Simulation summary

Calculations on monoclinic PbZrSe2S (Cm) with SevenNet-l3i5 (machine-learned potential) (remark: doubtful: it includes the strain energy of another functional's geometry) yield a mixing energy relative to PbZrS3 and PbZrSe3 in the R3m structure of -8.752 meV atom⁻¹.
With SevenNet-l3i5 (machine-learned potential), we obtain for monoclinic PbZrSeS2 (Pm) (remark: doubtful: it includes the strain energy of another functional's geometry) a mixing energy relative to PbZrS3 and PbZrSe3 in the R3m structure of -3.145 meV atom⁻¹.